r²SCAN run on NaCu2S2 (R-3m) finished: minimum ħω_p over polarizations = 0.31 eV, fraction of incident solar radiation absorbed by a flat surface = 55 %, ratio of the second-largest to the largest principal plasma energy = 1
r²SCAN run on Li₂HPO₄ (P2₁, #4) finished: ρ_calc = 2.18 g/cm³, energy relative to competing phases = 30 meV/atom, cohesive energy Ec = 4.77 eV atom⁻¹
r²SCAN run on Bi₄Re₂O₁₃ (Pc, #7) finished: r2SCAN electronic dielectric constant = 4.16
r2SCAN+rVV10 run on TaSeS (P3̄m1, #164) finished: ρ_calc = 7.73 g/cm³, energy relative to competing phases = 2 meV/atom, N(EF) = 0.45 per eV per atom